DFT results

Formula  Symmetry  Method  Result
tetragonal NdKTe4  P4/nbm  r2SCAN+rVV10  mean phonon frequency (K) 106 cm-1; mean phonon frequency (Nd) 104 cm-1; mean phonon frequency (Te) 95 cm-1
hexagonal Ga2Co3Sm  P6/mmm  r2SCAN meta-GGA  mean phonon frequency (Sm) 101 cm-1; mean phonon frequency (Co) 177 cm-1; mean phonon frequency (Ga) 164 cm-1
BiGaSeO6  P-31c  r2SCAN meta-GGA  mean phonon frequency (Bi) 90 cm-1; mean phonon frequency (Ga) 239 cm-1; mean phonon frequency (Se) 323 cm-1; mean phonon frequency (O) 455 cm-1
rhombohedral RhSmSr3O6  R-3c  r2SCAN meta-GGA  mean phonon frequency (Sr) 143 cm-1; mean phonon frequency (Sm) 158 cm-1; mean phonon frequency (Rh) 246 cm-1; mean phonon frequency (O) 380 cm-1